Calculations on Ge2TiW [No. 187] with DFT-LDA yield a V/N of 15.2 Å³/atom.